Computed values

## orthorhombic W$_{2}$TiC$_{2}$Si (space group Amm2)
PBEsol results
lowest Γ-point phonon frequency excluding acoustic modes (imaginary reported as negative): 64.78 cm-1

## RbLi2InBr5Cl (space group P1), under 4 GPa
PBEsol results
lowest Γ-point phonon frequency excluding acoustic modes (imaginary reported as negative): 44.44 cm-1
direction-averaged optical dielectric constant: 3.473
static refractive index n(0) averaged over directions: 1.864